Computed values

a tunnelling model on r²SCAN (VASP, relaxed) predicts that Si-site S at the junction of amorphous Ti₀.₅₀Si₀.₅₀ with Si (wide sample no. 4, plane 1, site no. 6, local environment: 4 Ti, 3 Si) has a log₁₀[ρ_c/(Ω cm²)] of -9.19.
a tunnelling model on r²SCAN (VASP, relaxed) gives interstitial Ga in the amorphous film of an a-Ti₀.₅₀Si₀.₅₀/Si contact (site 2, 1 Ti and 5 Si neighbors, sample 4) a log₁₀[ρ_c/(Ω cm²)] of -8.36.
PET-MAD (a learned potential) gives Tl hopping along O-Si⁴⁺-O at a Si(110)/SiO2 interface, model A (around 12: Si-O-Si 131° and 129°) at -1.2% strain a defect formation energy relative to the atom in c-Si of -2.05 eV and a ΔE of the hop of -0.0369 eV.
PET-MAD (a learned potential) gives the Ru grain boundary on (101̄3) with its loosely packed Ru atom replaced by S a segregation energy per defect of 0.0076 eV and an excess volume of 0.818 angstrom.
PET-MAD (a learned potential, unrelaxed) predicts that the As-for-Ge substitution on the amorphous side of the Ti₀.₃₃(Si,Ge)0.67/Si₀.₅Ge₀.₅ junction (sample 4, site 5, local environment: 3 Ti, 2 Ge, 1 Si) has a segregation energy with respect to a bulk site of -0.611 eV.
PET-MAD (a learned potential) gives O/Ir(111) (ε = +5%) an E_ad of O at 1/4 ML coverage of -3.28 eV, a differential E_ad of O (θ from 1/4 to 1/2 ML) of -2.45 eV, an E_ads(O) from 1/2 to 1 ML of -1.68 eV and a ν(O–surface) at 1/4 ML coverage of 387 cm-1.
PET-OMATPES (a learned potential) gives a Σ5(310) CSL boundary in Co decorated with N at interstice no. 1 a segregation energy per defect of -0.426 eV and an excess volume of 0.360 angstrom.
PET-MAD (a learned potential) gives Si hopping along Si⁰-Ge(for Si³⁺)-NH(for O) at a Si(001)/SiO2 interface, model A (entry 1: Si-Si 2.39 Å, Si-O-Si 118°) a defect formation energy relative to the atom in c-Si of 3.63 eV and a ΔE of the hop of -2.63 eV.
PET-MAD (a learned potential) gives the carbon jump from O-site NH via Si⁴⁺ to O, around site 19 (Si-O-Si bond angles 139° and 147°) in model A of the Si(110)/SiO₂ interface strained by -2.0% a defect formation energy relative to the atom in c-Si of 3.50 eV and a ΔE of the hop of 1.45 eV.
LDA (SIESTA, on a learned potential's structure, single-ζ) gives the Cu Σ11(113) GB (2× supercell) with S substituted at its most open site and a vacancy at its most compressed site a specific resistance of 0.9329 fΩ m².
MP2 (Psi4) gives the insertion of AlCl into the H₃SiH₂Si–Cl bond a binding energy E_b of the complex of 14.58 kJ/mol, an E(TS) − E(separated reactants) for insertion of 52.98 kJ/mol and a reaction energy ΔE of -149.67 kJ/mol.
PET-MAD (a learned potential) gives oxygen on Ru(0001), after 1 L of O2 at 250 K a differential adsorption energy of atomic oxygen at the coverage reached of -3.40 eV and an average E_ads of O of -3.49 eV.